SiO2 on 4H-SiC(11-20), added C atom (bonded to 1 O at 1.35 Å and 2 Si at 1.80 to 1.84 Å; 4.5 Å into the amorphous SiO2 from the interface) at interstitial C (charge -1; spin moment 1 μB; 4.5 Å into the amorphous SiO2 from the interface) in a stack by HSE06 hybrid DFT (remark: one small model of the interface) → ground-state IAO charge of C -0.47 e